Simulation summary

rev-vdW-DF2 gives an isolated sheet of paralaurionite (HPbOCl) (layer count 1) an electron affinity χ of 2.73 eV.